Computed values

compound  symmetry  case  functional  remark  result
AlRu  Pm-3m, cubic  step edge parallel to [001] between (110) terraces, unreconstructed single-layer step, vicinal (210) surface, terrace width 6.3 Å, most stable edge termination in PBEsol at mid-range chemical potentials, lowest-coordinated atom 8-fold Al, excess of 0.5 Al atoms per period relative to bulk plus terraces  LDA on rescaled PBEsol geometries  the same calculation in r2SCAN+rVV10 missed its lab check; the unreconstructed terrace may be unstable against steps  step-edge formation energy per repeat (Δμ at the centre of the window between the elemental limits) -311 meV; step energy per unit length at chemical potentials midway between the pure-element limits -104.9 meV/Å; ledge energy per edge period in equilibrium with a pure ruthenium reservoir 3 meV; ledge energy per edge period in equilibrium with a pure aluminum reservoir -625 meV
Ru  P6_3/mmc, hexagonal  [-12-10] step (for a miscut toward (0001)) on the (10-11) surface, single-height step modelled by the stepped (30-34) surface without reconstruction, terraces 15.6 Å across ending in two closely spaced planes, edge termination ranked second in stability by PBEsol, whose most undercoordinated atom is 7-coordinate Ru  RPBE on rescaled PBEsol geometries  the same calculation in r2SCAN+rVV10 missed its lab check; depends on the convention for the terraces' area, here their perpendicular projection  E_step per period along the step 391 meV; step energy per unit length 143.5 meV/Å
AlNi  Pm-3m, cubic  step running parallel to [010] on Al-terminated (100) terraces, stepped (401) surface, 11.4 Å terraces separated by unreconstructed monolayer-high steps, edge termination favored by PBEsol at the middle of the chemical potential range, least coordinated site Al with 8 neighbors, 0.5 Al atoms per period short of the bulk-plus-terrace count  DFT-PBEsol  the same calculation in r2SCAN+rVV10 missed its lab check  step-edge formation energy per repeat (Δμ at the centre of the window between the elemental limits) 23 meV; step energy per unit length at chemical potentials midway between the pure-element limits 8.1 meV/Å; ledge energy per edge period in equilibrium with a pure nickel reservoir -317 meV; ledge energy per edge period in equilibrium with a pure aluminum reservoir 363 meV
WSi2  -  step edge parallel to [1-10] between (110) terraces, C11b structure, unreconstructed, one layer high, from the vicinal (2 2 -1) surface with terraces 15.6 Å wide, lowest-energy edge termination in PBEsol at midway chemical potentials, whose least coordinated atom is Si with 5 neighbours, with 1 more Si atom per period than the crystal and its terraces would have  LDA on rescaled PBEsol geometries  the same calculation in r2SCAN+rVV10 missed its lab check; not converged with the slab's thickness or the k-mesh; the unreconstructed terrace may be unstable against steps  step-edge formation energy per repeat (Δμ at the centre of the window between the elemental limits) -78 meV; step energy per unit length at chemical potentials midway between the pure-element limits -17.2 meV/Å; ledge energy per edge period in equilibrium with a pure tungsten reservoir 246 meV; ledge energy per edge period in equilibrium with a pure silicon reservoir -402 meV
Ir  Fm-3m, cubic  open [11-2] step on the (111) surface, unreconstructed, monatomic step, from vicinal (132), terrace width 5.4 Å  RPBE on rescaled PBEsol geometries  the same calculation in r2SCAN+rVV10 missed its lab check  E_step per period along the step 1218 meV; step energy per unit length 255.8 meV/Å
NiSi2  -  close-packed A-step edge (square microfacet) on the (111) face, fluorite structure, unreconstructed, full Si-Ni-Si trilayer termination, single-layer step on vicinal (335), terrace width 12.1 Å, second most stable edge in PBEsol at midpoint chemical potentials, lowest-coordinated edge atom 5-fold Si, 1 excess Si per period relative to bulk and terraces  r2SCAN+rVV10 on rescaled PBEsol geometries  this method missed its lab check  step-edge formation energy per repeat (Δμ at the centre of the window between the elemental limits) 1065 meV; step energy per unit length at chemical potentials midway between the pure-element limits 280.0 meV/Å; ledge energy per edge period in equilibrium with a pure nickel reservoir 1336 meV; ledge energy per edge period in equilibrium with a pure silicon reservoir 793 meV
Cu  Fm-3m, cubic  close-packed A-step edge (square microfacet) on the (111) face, unreconstructed, monatomic step, from vicinal (335), terrace width 8.0 Å  RPBE on rescaled PBEsol geometries  the same calculation in r2SCAN+rVV10 missed its lab check  E_step per period along the step 237 meV; step energy per unit length 91.2 meV/Å
MoSi2  -  step along [001] on the (110) surface, C11b structure, unreconstructed, one layer high, from the vicinal (210) surface with terraces 6.8 Å wide  RPBE on rescaled PBEsol geometries  the same calculation in r2SCAN+rVV10 missed its lab check  E_step per period along the step 1081 meV; step energy per unit length 136.9 meV/Å
Ta  Im-3m, cubic  step edge parallel to [1-10] between (110) terraces, unreconstructed, monatomic step, from vicinal (3 3 -2), terrace width 4.9 Å  LDA on rescaled PBEsol geometries  the same calculation in r2SCAN+rVV10 missed its lab check  E_step per period along the step 928 meV; step energy per unit length 201.3 meV/Å
CoSi2  -  open [11-2] step on the (111) surface, fluorite structure, unreconstructed, full Si-Co-Si trilayer termination, stoichiometric single-layer step on vicinal (132), terrace width 7.5 Å, second most stable edge in PBEsol at midpoint chemical potentials, lowest-coordinated edge atom 5-fold Si  RPBE on rescaled PBEsol geometries  the same calculation in r2SCAN+rVV10 missed its lab check  E_step per period along the step 1510 meV; step energy per unit length 228.9 meV/Å
TiN  Fm-3m  step along [010] on the (100) surface, unreconstructed, one layer high, from the vicinal (201) surface with terraces 4.2 Å wide  LDA on rescaled PBEsol geometries  the same calculation in r2SCAN+rVV10 missed its lab check  E_step per period along the step 1252 meV; step energy per unit length 299.5 meV/Å
Mo  Im-3m, cubic  step edge parallel to [-111] between (211) terraces, unreconstructed, monatomic step, from vicinal (312), terrace width 6.6 Å  LDA on rescaled PBEsol geometries  the same calculation in r2SCAN+rVV10 missed its lab check  E_step per period along the step 176 meV; step energy per unit length 65.2 meV/Å
Al  Fm-3m  open step along [11-2] on the (111) surface, unreconstructed, one layer high, from the vicinal (354) surface with terraces 11.4 Å wide  r2SCAN+rVV10 on rescaled PBEsol geometries  this method missed its lab check  E_step per period along the step 512 meV; step energy per unit length 105.0 meV/Å
Rh  Fm-3m  open step along [11-2] on the (111) surface, unreconstructed, one layer high, from the vicinal (354) surface with terraces 10.7 Å wide  DFT-PBEsol  the same calculation in r2SCAN+rVV10 missed its lab check  E_step per period along the step 1082 meV; step energy per unit length 234.1 meV/Å